Calculated properties

Formula  Space group  Method  Small-sphere absorption in water over the 400–700 nm range [μm²/μm³]  Small-sphere absorption in water over the 700–1350 nm range [μm²/μm³]
Ag2GeTe3  Imm2  r2SCAN+rVV10  9.6  6.6
YScAg2  P4/mmm  DFT-r2SCAN  29  9.1
Hf2CrRh  P4/mmm  DFT-r2SCAN  14  5.1
NbV2In  P4/mmm  DFT-r2SCAN  8.6  3.2
NiPdZr₄  No. 65  DFT-r2SCAN  14  3.7
AsCu₃S  No. 11  DFT-r2SCAN  34  7.5
Ti2VIr2CuAl2  P-4m2  DFT-r2SCAN  8.7  3.3
Al₂LaNiPt  No. 129  DFT-r2SCAN  23  5.8
CuEu  No. 221  DFT-r2SCAN  22  12
NiP₈Ru₃  No. 10  DFT-r2SCAN  5.7  3.0
TaIr  Pmma  DFT-r2SCAN  11  5.6
IrAuZn2  I4/mmm  DFT-r2SCAN  20  5.6